Simulation summary

diffusion of the interstitial Cu along the Σ7 (321)[-111] symmetric tilt grain boundary in rock-salt TiN / GGA-PBEsol (remark: not checked against measurements) / segregation energy from the same defect in bulk TiN (negative if bound) -6.00 eV